DFT results

At the DFT-r2SCAN level, PdNiSc3 (space group P21/m) shows a Sc 3d projected DOS at the Fermi level (states/eV per Sc atom) of 1.03, a Ni 3d projected DOS at the Fermi level (states/eV per Ni atom) of 0.30 and a Pd 4d projected DOS at the Fermi level (states/eV per Pd atom) of 0.12.

According to DFT-r2SCAN, YMg2Ga2 (space group I4/mmm) has a G-modulus of 46.0 GPa, a Young's modulus of 111 GPa, a Poisson coefficient of 0.21, a mass density of 4.35 g/cc, a bulk modulus −V(∂P/∂V) of 63.3 GPa and a universal anisotropy index A^U of 0.12.

According to DFT-r2SCAN, PtPd2Rh (space group P4/mmm) has a saturation magnetisation μ_0M_s of 0.48 T and a spin polarisation P(EF) of -38 %.

According to DFT-r2SCAN, Ga3Pt2Sc2Si (space group Cm) has a N(EF) of 0.24 per eV per atom.

At the r2SCAN+rVV10 shifted to the HSE06 gap level, C10H9FN2O4 (space group P-1) shows a threshold energy for direct absorption of 1 per micrometer of 3.41 eV, a calculated onset–gap separation (E_onset − E_gap) of 0.07 eV, a threshold energy for direct absorption of 10 per micrometer of 3.48 eV, a direct absorption coefficient at 589 nm of 0.00 per μm and a maximum theoretical PV efficiency for a 0.5-micrometer-thick absorber (direct absorption only) of 1.7 %.

According to DFT-r2SCAN, Sr2PdZnN (space group P21/m) has an E_form of -0.60 eV per atom.

At the DFT-r2SCAN level, SnGaMg2La (space group I4mm) shows a spectral reflectance R(λ) at 450 nm of 53 %, a spectral reflectance R(λ) at 550 nm of 51 %, a spectral reflectance R(λ) at 633 nm of 53 % and a spectral reflectance R(λ) at 650 nm of 53 %.

At the DFT-r2SCAN level, Ag2RuLa3 (space group Immm) shows a La 5d projected DOS at the Fermi level (states/eV per La atom) of 0.87, a La 4f projected DOS at the Fermi level (states/eV per La atom) of 0.076, a Ru 4d projected DOS at the Fermi level (states/eV per Ru atom) of 0.23 and an Ag 4d projected DOS at the Fermi level (states/eV per Ag atom) of 0.027.